gas-phase dissociation SeCl(OMe) → SeCl + OCH3 by ωB97M-V//ωB97X-D3(BJ) (remark: not checked against measurements) -> BDE(0 K) 2.25 eV
the gas-phase dissociation PhOMe → Ph + OCH3, parent molecule: anisole by B2GP-PLYP-D3(BJ)//ωB97X-D3(BJ) (remark: not checked against measurements) -> BDE(0 K) 4.29 eV
unimolecular decomposition of S2Cl2 to 2 SCl in the gas phase, parent molecule: disulfur dichloride by PBE0-D3(BJ)//ωB97X-D3(BJ) (remark: not checked against measurements) -> BDE(0 K) 2.68 eV
gas-phase dissociation Mg(iPr-amd) → Mg + iPr-amd, iPr-amd: N,N'-diisopropylacetamidinato by ωB97M-V//ωB97X-D3(BJ) (remark: not checked against measurements) -> BDE(0 K) 2.28 eV
reaction RhBr(CO)3(g) → Rh(CO)3(g) + Br(g) by CCSD(T)//ωB97X-D3(BJ) (remark: not checked against measurements) -> BDE(0 K) 3.26 eV
gas-phase dissociation GeH2Et → GeH2 + C2H5 by PBE0-D3(BJ)//ωB97X-D3(BJ) (remark: not checked against measurements) -> BDE(0 K) 2.05 eV
gas-phase dissociation MoO2(Me-amd) → MoO2 + Me-amd, Me-amd: N,N'-dimethylacetamidinato by B2GP-PLYP-D3(BJ)//ωB97X-D3(BJ) (remark: not checked against measurements) -> BDE(0 K) 5.29 eV
the gas-phase dissociation AuCl(CO) → Au(CO) + Cl by r2SCAN-D4//ωB97X-D3(BJ) (remark: not checked against measurements) -> BDE(0 K) 4.68 eV
the gas-phase dissociation Si2HCl5 → SiHCl2SiCl2 + Cl, parent molecule: pentachlorodisilane by r2SCAN-D4//ωB97X-D3(BJ) (remark: not checked against measurements) -> BDE(0 K) 4.47 eV
gas-phase dissociation SeMeCl → SeMe + Cl by CCSD(T)//ωB97X-D3(BJ) (remark: not checked against measurements) -> BDE(0 K) 2.58 eV
reaction BF2Br(g) → BF2(g) + Br(g) by PBE0-D3(BJ)//ωB97X-D3(BJ) (remark: not checked against measurements) -> BDE(0 K) 4.35 eV
gas-phase dissociation AlMe(PH3) → AlMe + PH3 by PBE0-D3(BJ)//ωB97X-D3(BJ) (remark: not checked against measurements) -> BDE(0 K) 0.17 eV
reaction MoOBr4(g) → MoOBr3(g) + Br(g) by PBE0-D3(BJ)//ωB97X-D3(BJ) (remark: not checked against measurements) -> BDE(0 K) 1.39 eV
gas-phase dissociation SnCl3(NHMe) → SnCl2(NHMe) + Cl by r2SCAN-D4//ωB97X-D3(BJ) (remark: not checked against measurements) -> BDE(0 K) 3.37 eV
gas-phase dissociation Ga(CH2tBu)Cl2 → GaCl2 + CH2tBu by ωB97M-V//ωB97X-D3(BJ) (remark: not checked against measurements) -> BDE(0 K) 3.16 eV
gas-phase dissociation Zr(MeCp)2Me(OMe) → Zr(MeCp)2Me + OCH3 by PBE0-D3(BJ)//ωB97X-D3(BJ) (remark: not checked against measurements) -> BDE(0 K) 4.14 eV
FeH(CO)3(g) dissociating to FeH(CO)2(g) and CO(g) by PBE0-D3(BJ)//ωB97X-D3(BJ) (remark: not checked against measurements; a ground state's spin is unsure) -> BDE(0 K) 1.63 eV
the gas-phase dissociation IrH2F → IrHF + H by B2GP-PLYP-D3(BJ)//ωB97X-D3(BJ) (remark: not checked against measurements; a ground state's spin is unsure) -> BDE(0 K) 3.12 eV
reaction AsOCl3(g) → AsCl3(g) + O(g) by B2GP-PLYP-D3(BJ)//ωB97X-D3(BJ) (remark: not checked against measurements) -> BDE(0 K) 2.97 eV
reaction C2F(g) → C2(g) + F(g), parent molecule: fluoroethynyl radical by CCSD(T)//ωB97X-D3(BJ) (remark: not checked against measurements) -> BDE(0 K) 4.65 eV
reaction SOF(g) → SF(g) + O(g) by CCSD(T)//ωB97X-D3(BJ) (remark: not checked against measurements) -> BDE(0 K) 5.29 eV
gas-phase dissociation BCl2(NHMe) → BCl(NHMe) + Cl by CCSD(T)//ωB97X-D3(BJ) (remark: not checked against measurements) -> BDE(0 K) 5.16 eV
gas-phase dissociation Ta(NEt)Br3 → Ta(NEt)Br2 + Br by r2SCAN-D4//ωB97X-D3(BJ) (remark: not checked against measurements) -> BDE(0 K) 4.31 eV
the gas-phase dissociation MoH2 → MoH + H by B2GP-PLYP-D3(BJ)//ωB97X-D3(BJ) (remark: not checked against measurements) -> BDE(0 K) 2.35 eV